At the PBEsol level, random substitution of scandium by niobium in ScAl3 [Pm-3m, no. 221] (defect-to-lattice-site ratio 12.0:100, corresponding to 48% of the scandium positions) shows a typical Nb–Nb NN distance of 4.00 Å, a typical dNN(Nb→Sc) of 4.01 Å, a typical dNN(Nb→Al) of 2.81 Å, a typical Sc–Sc NN distance of 4.01 Å, a typical dNN(Sc→Al) of 2.84 Å and a typical Al–Al NN distance of 2.82 Å.
According to r2SCAN molecular dynamics, one impact of a neutral 25 eV Xe atom on single-layer WSe2 (θ = 0°, impact parameters 0.51 Å to the topmost Se and 1.48 Å to W 1.7 Å below the top, T = 0 K, depth z positive into the slab from the highest host atom, z < 0 above it) (remark: one trajectory, not a mean) has a ΔE_pot(t = 532.7 fs) of 13.95 eV.
According to r2SCAN+rVV10, the reaction Pb* + 2 F* + 2 HNMe2(g) → Pb vacancy + Pb(NMe2)2(g) + 2 HF(g) at a top Pb atom (originally bonded to 7 F) on PbF2(111) in the β phase (A = 1.35 nm² per surface cell) (remark: this method missed its lab check on which materials etch; may include a rearrangement of the surface; the vacancy's form may be peculiar to r2SCAN+rVV10) has an overall reaction energy per atom removed of 4.58 eV.
According to optB88-vdW//rev-vdW-DF2, the reaction Al(iPr-amd)(C2H5)2* → Al(iPr-amd)(C2H5)* + C2H5* on Al-terminated Ni2Al3(10-11) (iPr-amd: N,N'-diisopropylacetamidinate) (remark: this method puts whole depositions too far uphill) has a reaction energy relative to isolated adsorbed species, without coadsorbate interactions of -0.98 eV.
At the r2SCAN level, ordered Se-for-Si substitution (1 per 16 Si sites) in Si [Fd-3m, no. 227] (cell formula Si15Se, SG R3m, charge 0, shear plane (111), shear direction [11-2], other σij = 0) (remark: the cell distorts with no load, and only one orientation of that was followed; a metastable form, as the cell has a lower one with no load) shows a ΔV/V0 at shear strain γ = 11.8% of -0.3 %.
At the rev-vdW-DF2 level, SiH3Cl(a) → SiH2Cl(a) + H(a) on Si-terminated CoSi2(111) predosed to a coverage of 9.9 Cl atoms/nm² (lateral cell area: 1.12 nm²) (remark: this method missed its lab check on clean surfaces' barriers; the surface itself rearranges; the layer has a lower arrangement that the search missed; the layer rearranges into a higher form than its reference, and a lower one may exist; may include a further rebuilding of the surface; DFT didn't follow the whole path) shows a forward activation barrier from the adsorbed reactant of 1.60 eV.
At the HSE06 ΔSCF on r2SCAN+rVV10 geometries level, a C atom (in C8H20N2OTa; bonded to 3 H and C; C-C 1.53 Å; one of 4 alike) of the adsorbed product of the step O-Ta(NtBu)(NEt2)2* + H2O → O-Ta(NtBu)(NEt2)(OH)* + HNEt2 (earlier: Ta(NtBu)(NEt2)3 binds at O-H and loses NEt2 as HNEt2) on amorphous Ta2O5 with 4.7 OH per nm² (coverage 0.79 per nm²) (remark: not checked against measurements; one small patch, and a learned potential made the glass; the surface is metastable, as it has a lower form; the product may have lower forms) shows a core-level C 1s binding-energy shift (relative to C bonded to 3 H and C in gaseous Ta(NtBu)(NEt2)3, C-C 1.53 Å) of -0.77 eV.
At the r2SCAN level, an O atom (of a hydroxyl; neighbours Ga at 1.94 Å (which has 3 O), Ga at 1.99 Å (5 O); H at 0.974 Å; 0.97 Å from the defect) at interstitial H (charge -1; as a hydroxyl; nearest metals Ga at 2.3 Å, Ga at 2.5 Å, Ga at 2.5 Å, Zn at 3.0 Å and Zn at 3.5 Å) in amorphous Ga-Zn oxide (Ga:Zn = 1:2) (remark: such values missed their lab check; a learned potential made the glass; metals trap two of the electrons, and in HSE06 such forms are almost never as stable as charge +1) shows an oxygen-17 quadrupolar coupling C_Q of 6.79 MHz and a quadrupolar asymmetry parameter ηQ of 0.77.
At the HSE06 level, N_i in BiSbTe3 [P2/m, no. 10] (ordered alloy) (remark: a lower state may be missing; a further charge may be stable; this method missed its lab check) shows a most positive stable charge of 0.00 e and a lowest stable defect charge state of -1 e.
At the PBEsol ΔSCF on r2SCAN+rVV10 geometries level, a surface Si atom (bonded to 4 Ni, and to F of the adsorbate; 0.1 Å below the adsorbate-free surface's top heavy atom) beside intact adsorbed TaF5 on NiSi(010) (clean surface, Pnma indexing, b = shortest axis) (adsorbed at an areal density of 0.89/nm²) (remark: its lab check passed, but had no case like this; the thin slab distorts; the surface is metastable, as it has a lower form; partly dissociated, with a bond stretched by over 18%; at best metastable, as a reacted form is lower) shows a BE(Si 2p3/2) relative to the Fermi edge with single-line experimental calibration of 100.68 eV and a XPS chemical shift of Si 2p3/2 from the substrate component of 0.91 eV.
At the transition-state theory with Eckart tunneling on r2SCAN-D4//ωB97X-D3(BJ) level, the gas-phase reaction Hf(MeCp)2(CH3)2 + Si(OH)(CH3)(OSiH3)2 → Hf(OSi(CH3)(OSiH3)2)(MeCp)2(CH3) + CH4 (second reactant: a molecular model of a silanol beside a methyl; surface modeled: a low-k organosilicate) (remark: not checked against measurements; overstated, as the saddle lies below the reactants) shows a log10 k at 100 °C (high-pressure limit, k in cm³ molecule⁻¹ s⁻¹) of -18.4, a log10 k at 200 °C (high-pressure limit, k in cm³ molecule⁻¹ s⁻¹) of -18.5, a log10 k at 300 °C (high-pressure limit, k in cm³ molecule⁻¹ s⁻¹) of -18.5 and a log10 k at 400 °C (high-pressure limit, k in cm³ molecule⁻¹ s⁻¹) of -18.5.
According to HSE06 ΔSCF on r2SCAN+rVV10 geometries, an N atom (in C8H24N4Ta; bonded to 2 C and Ta; one of 3 alike) of the adsorbed product of the step O-H* + Ta(NMe2)5 → O-Ta(NMe2)4* + HNMe2 on hydroxylated (-111) face of monoclinic-phase HfO2 bearing 2.3 terminal and 2.3 bridging OH groups per square nanometer (adsorbed at an areal density of 0.76/nm²) (remark: not checked against measurements; the product may have lower forms) has a core-level N 1s binding-energy shift relative to N bonded to 2 C and Ta in gaseous Ta(NMe2)5, a mean over 5 such atoms of 0.09 eV.